First-principles data

Compound	System	Method	Remark	Result
otherwise H-terminated Si(110)	reaction SbH3(g) → SbH2* + H* (dissociative adsorption) at two top atoms that face each other across a trough (bare Si and bare Si), 1.25 nm² cell	RPBE//r2SCAN+rVV10	not checked against measurements	reaction energy (from the separated reactants to the product) -2.09 eV
anatase TiO2 with 1 La for Ti and 1 Sb for Ti in 16 formula units	lowest arrangement found, stress-free, space group P1, the ideal anatase cell's axes a ≤ b, single domain at 0 K and fixed strain	r2SCAN+rVV10 with PBEsol's Born charges and ε∞	this method missed its lab check; functionals give different space groups; the cell is polar, so this may be a frozen ferroelectric's response	lowest principal static permittivity 23.1; middle principal static permittivity 38.4; highest principal static permittivity 56.2
Ga-N bond breaking by OH⁻(aq) in GaN modeled as a GaF2(H2O)-NHGa(OH)2(H2O) cluster	3 further explicit waters, etchant at 1 mol/L, hydrolysis	r2SCAN-D4/SMD//B3LYP-D4	this method missed its lab check; the change with temperature is unreliable; the metal has fewer neighbors than in many solids, so may react far more easily than its film; the metal may hold too few waters; ωB97M-V's barriers on metals are below measured ones; forms with a further bridge, which can be much lower, were left out	log10 of the Eyring rate per bond in s⁻¹ (80 °C, 1 mol/L of etchant) 4.9
bare α-quartz SiO2(0001) reconstructed with surface Si-O-Si bridges	band of the symmetric Si-C stretch of CH3 bonded to Si (mixed with the motion of the slab's own bonds; one mode per cell) at the reacting site after the step SiMe3(NMe2) → SiMe3* + NMe2*, 1.4 nm² cell	r2SCAN+rVV10	the product may have lower forms	mean length of the stretching bonds 1.859 Å; Cartesian force constant between the bond's two atoms (along the bond) 15.3 eV/Å²